amorphous In-Ga-Zn oxide (In:Ga:Zn = 4:1:1), In atom (with a share of the trapped electrons; neighbours O at 2.11, 2.12, 2.17 and 2.17 Å; nearest metal In at 2.94 Å; 1.87 Å from the defect) at an O vacancy (charge 0; the missing O was bonded to 2 In and 1 Ga; nearest metals In at 1.3 Å, In at 1.9 Å, Ga at 2.6 Å, Zn at 3.1 Å and In at 3.9 Å) by r2SCAN (remark: a learned potential made the glass) -> additional s electron count in the atom's sphere compared with its defect-free value 0.05
amorphous 1:1:2 indium-gallium-zinc oxide, In atom (with a share of the trapped electrons; neighbours O at 2.13, 2.18, 2.31, 2.39 and 2.46 Å; nearest metal Zn at 2.77 Å; 3.63 Å from the defect) at interstitial H (charge -1; as a hydroxyl; nearest metals Zn at 2.4 Å, Zn at 2.4 Å, Zn at 2.5 Å, Zn at 2.8 Å and In at 2.9 Å) by r2SCAN (remark: a learned potential made the glass; it may ionize in a larger cell; metals trap two of the electrons, and in HSE06 such forms are almost never as stable as charge +1; includes a lasting rearrangement of the glass) -> additional s electron count in the atom's sphere compared with its defect-free value 0.11
gallium zinc oxide (amorphous, 1 Ga per 2 Zn), Zn atom (with a share of the trapped electrons; neighbours O at 1.94, 2.00 and 2.21 Å; nearest metal Zn at 2.48 Å; 2.31 Å from the defect) at interstitial H (charge -1; as a hydroxyl; nearest metals Zn at 2.3 Å, Zn at 2.4 Å, Zn at 2.6 Å, Zn at 2.7 Å and Ga at 3.0 Å) by r2SCAN (remark: a learned potential made the glass; metals trap two of the electrons, and in HSE06 such forms are almost never as stable as charge +1; includes a lasting rearrangement of the glass) -> additional s electron count in the atom's sphere compared with its defect-free value 0.06
amorphous 2:3:1 indium-gallium-zinc oxide, In atom (with a share of the trapped electrons; neighbours O at 2.12, 2.14, 2.16 and 2.42 Å; nearest metal Ga at 2.80 Å; 2.63 Å from the defect) at interstitial H (charge -1; as a hydroxyl; nearest metals Zn at 2.4 Å, Zn at 2.5 Å, In at 2.6 Å, Ga at 2.9 Å and Ga at 3.3 Å) by r2SCAN (remark: a learned potential made the glass; metals trap two of the electrons, and in HSE06 such forms are almost never as stable as charge +1; includes a lasting rearrangement of the glass) -> additional s electron count in the atom's sphere compared with its defect-free value 0.05
indium gallium oxide (amorphous, 1 In per 5 Ga), Ga atom (with a share of the trapped electrons; neighbours O at 1.86, 1.95 and 1.97 Å; nearest metal In at 2.62 Å; 1.04 Å from the defect) at an O vacancy (charge 0; the missing O was bonded to 2 In and 2 Ga; nearest metals Ga at 1.0 Å, Ga at 2.2 Å, In at 2.2 Å, In at 2.8 Å and Ga at 3.2 Å) by r2SCAN (remark: a learned potential made the glass) -> additional s electron count in the atom's sphere compared with its defect-free value 0.16
amorphous In-Zn oxide (In:Zn = 1:1), In atom (with a share of the trapped electrons; neighbours O at 2.11, 2.11 and 2.18 Å; nearest metal Zn at 2.90 Å; 1.37 Å from the defect) at an O vacancy (charge 0; the missing O was bonded to 2 In and 2 Zn; nearest metals In at 1.4 Å, Zn at 1.7 Å, In at 2.6 Å, Zn at 2.7 Å and Zn at 3.0 Å) by r2SCAN (remark: a learned potential made the glass; it may ionize in a larger cell) -> additional s electron count in the atom's sphere compared with its defect-free value 0.14
gallium zinc oxide (amorphous, 2 Ga per 1 Zn), Zn atom (with a share of the trapped electrons; neighbours O at 2.01, 2.10 and 2.11 Å; nearest metal Ga at 2.40 Å; 1.58 Å from the defect) at an O vacancy with one H 2.5 Å away (charge -1; as H on metal; the missing O was bonded to 2 Ga and 2 Zn; the metals nearest to the vacant site are Zn at 1.6 Å, Ga at 2.1 Å, Ga at 2.2 Å, Zn at 2.4 Å and Ga at 3.6 Å) by r2SCAN (remark: a learned potential made the glass; metals trap two of the electrons) -> additional s electron count in the atom's sphere compared with its defect-free value 0.14
amorphous 1:1:4 indium-gallium-zinc oxide, In atom (with a share of the trapped electrons; neighbours O at 2.10, 2.17, 2.25 and 2.38 Å; nearest metal In at 2.81 Å; 2.42 Å from the defect) at an O vacancy holding one H (charge -1; as H on metal; the missing O was bonded to 1 In, 1 Ga and 2 Zn; nearest metals Ga at 1.9 Å, Zn at 2.1 Å, In at 2.4 Å, Zn at 2.6 Å and In at 3.3 Å) by r2SCAN (remark: a learned potential made the glass; it may ionize in a larger cell; metals trap two of the electrons, and in HSE06 such forms are almost never as stable as charge +1) -> additional s electron count in the atom's sphere compared with its defect-free value 0.19
gallium zinc oxide (amorphous, 1 Ga per 1 Zn), Ga atom (with a share of the trapped electrons; neighbours O at 1.87, 1.88 and 2.10 Å; nearest metal Zn at 2.62 Å; 1.49 Å from the defect) at an O vacancy (charge 0; the missing O was bonded to 1 Ga and 2 Zn; nearest metals Ga at 1.5 Å, Zn at 1.6 Å, Zn at 1.8 Å, Zn at 2.9 Å and Zn at 3.8 Å) by r2SCAN (remark: a learned potential made the glass) -> additional s electron count in the atom's sphere compared with its defect-free value 0.10
indium zinc oxide (amorphous, 1 In per 2 Zn), In atom (with a share of the trapped electrons; neighbours O at 2.17, 2.20, 2.26 and 2.29 Å; nearest metal Zn at 2.76 Å; 2.33 Å from the defect) at an O vacancy holding one H (charge -1; as H on metal; the missing O was bonded to 2 In and 2 Zn; nearest metals Zn at 1.9 Å, In at 2.1 Å, In at 2.3 Å, Zn at 2.7 Å and Zn at 3.2 Å) by r2SCAN (remark: a learned potential made the glass; it may ionize in a larger cell; metals trap two of the electrons, and in HSE06 such forms are almost never as stable as charge +1) -> additional s electron count in the atom's sphere compared with its defect-free value 0.14
amorphous 3:2:1 indium-gallium-zinc oxide, In atom (with a share of the trapped electrons; neighbours O at 2.15, 2.31, 2.32, 2.51, 2.55 and 2.65 Å; nearest metal In at 2.95 Å; 2.65 Å from the defect) at interstitial H (charge -1; as a hydroxyl; nearest metals Ga at 2.4 Å, Ga at 2.5 Å, Zn at 2.5 Å, In at 2.7 Å and In at 2.7 Å) by r2SCAN (remark: a learned potential made the glass; it may ionize in a larger cell; metals trap two of the electrons, and in HSE06 such forms are almost never as stable as charge +1) -> additional s electron count in the atom's sphere compared with its defect-free value 0.14
amorphous InGaZnO4, In atom (with a share of the trapped electrons; neighbours O at 2.16, 2.24, 2.25 and 2.54 Å; nearest metal In at 2.90 Å; 1.76 Å from the defect) at an O vacancy holding one H (charge -1; as H on metal; the missing O was bonded to 2 In and 1 Zn; nearest metals In at 1.8 Å, In at 1.9 Å, Zn at 2.2 Å, Ga at 2.8 Å and Ga at 3.0 Å) by r2SCAN (remark: a learned potential made the glass; the structure isn't a minimum in HSE06; it may ionize in a larger cell; metals trap two of the electrons, and in HSE06 such forms are almost never as stable as charge +1) -> additional s electron count in the atom's sphere compared with its defect-free value 0.14
gallium zinc oxide (amorphous, 5 Ga per 1 Zn), Ga atom (with a share of the trapped electrons; neighbours O at 1.84, 1.92 and 1.95 Å; nearest metal Ga at 2.47 Å; 1.65 Å from the defect) at an O vacancy with one H 2.8 Å away (charge -1; as H on metal; the missing O was bonded to 3 Ga; the metals nearest to the vacant site are Ga at 1.5 Å, Ga at 1.6 Å, Ga at 2.3 Å, Ga at 2.9 Å and Ga at 3.1 Å) by r2SCAN (remark: a learned potential made the glass; metals trap two of the electrons) -> additional s electron count in the atom's sphere compared with its defect-free value 0.10
indium zinc oxide (amorphous, 2 In per 1 Zn), In atom (with a share of the trapped electrons; neighbours O at 2.07, 2.14 and 2.22 Å; nearest metal Zn at 2.58 Å; 1.84 Å from the defect) at an O vacancy (charge 0; the missing O was bonded to 3 In and 1 Zn; nearest metals Zn at 1.8 Å, In at 1.8 Å, In at 2.5 Å, In at 2.7 Å and Zn at 3.8 Å) by r2SCAN (remark: a learned potential made the glass) -> additional s electron count in the atom's sphere compared with its defect-free value 0.15
am-Ga2O3, Ga atom (with a share of the trapped electrons; neighbours O at 1.89, 1.91 and 2.00 Å; nearest metal Ga at 2.54 Å; 1.4 Å from the defect) at an O vacancy (charge 0; the missing O was bonded to 3 Ga; nearest metals Ga at 1.4 Å, Ga at 1.7 Å, Ga at 2.3 Å, Ga at 3.0 Å and Ga at 3.6 Å) by r2SCAN (remark: a learned potential made the glass) -> additional s electron count in the atom's sphere compared with its defect-free value 0.11
indium zinc oxide (amorphous, 1 In per 5 Zn), Zn atom (with a share of the trapped electrons; neighbours O at 1.94, 1.98 and 1.99 Å; nearest metal In at 2.72 Å; 2.77 Å from the defect) at interstitial H (charge -1; as a hydroxyl; nearest metals Zn at 2.4 Å, Zn at 2.4 Å, Zn at 2.6 Å, Zn at 2.8 Å and In at 2.9 Å) by r2SCAN (remark: a learned potential made the glass; it may ionize in a larger cell; metals trap two of the electrons, and in HSE06 such forms are almost never as stable as charge +1) -> additional s electron count in the atom's sphere compared with its defect-free value 0.10
amorphous 10:1:1 indium-gallium-zinc oxide, Ga atom (with a share of the trapped electrons; neighbours O at 1.86, 1.88 and 1.96 Å; nearest metal In at 2.78 Å; 1.81 Å from the defect) at an O vacancy (charge 0; the missing O was bonded to 2 In and 1 Ga; nearest metals In at 1.7 Å, Ga at 1.8 Å, In at 2.6 Å, Zn at 3.7 Å and Ga at 3.8 Å) by r2SCAN (remark: a learned potential made the glass) -> additional s electron count in the atom's sphere compared with its defect-free value 0.08
indium zinc oxide (amorphous, 5 In per 1 Zn), In atom (with a share of the trapped electrons; neighbours O at 2.07, 2.26 and 2.28 Å; nearest metal In at 2.93 Å; 2.61 Å from the defect) at interstitial H (charge -1; as a hydroxyl; nearest metals In at 2.6 Å, In at 2.6 Å, In at 2.7 Å, Zn at 2.9 Å and In at 2.9 Å) by r2SCAN (remark: a learned potential made the glass; it may ionize in a larger cell; metals trap two of the electrons, and in HSE06 such forms are almost never as stable as charge +1; includes a lasting rearrangement of the glass) -> additional s electron count in the atom's sphere compared with its defect-free value 0.23
indium zinc oxide (amorphous, 1 In per 3 Zn), In atom (with a share of the trapped electrons; neighbours O at 2.16, 2.21, 2.25 and 2.45 Å; nearest metal In at 2.89 Å; 2.93 Å from the defect) at interstitial H (charge -1; as a hydroxyl; nearest metals Zn at 2.4 Å, Zn at 2.9 Å, In at 2.9 Å, Zn at 2.9 Å and In at 3.0 Å) by r2SCAN (remark: a learned potential made the glass; it may ionize in a larger cell; metals trap two of the electrons, and in HSE06 such forms are almost never as stable as charge +1; includes a lasting rearrangement of the glass) -> additional s electron count in the atom's sphere compared with its defect-free value 0.18